## amorphous SiO2 with 4.1 OH per nm², reaction WF6 → WF5* + F* (opening one of the surface's Si-O bonds), 1.45 nm² cell
r2SCAN+rVV10 results
remark: not checked against measurements; one patch of a glass that a learned potential made; the slab has a lower form
ΔE_rxn (separated reactants → adsorbed products): -1.06 eV

## amorphous InGaZnO4 of low density (5.53 g/cm³), O atom (bonded to 1 In, 2 Ga and 1 Zn; 3.22 Å from the defect) at interstitial H (charge +1; as a hydroxyl; nearest metals In at 2.6 Å, In at 2.6 Å, Zn at 2.8 Å, Ga at 3.0 Å and Ga at 3.0 Å)
r2SCAN meta-GGA results
remark: such values missed their lab check; a learned potential made the glass
¹⁷O quadrupolar coupling constant C_Q: 3.92 MHz
asymmetry η_Q of the quadrupole coupling tensor: 0.21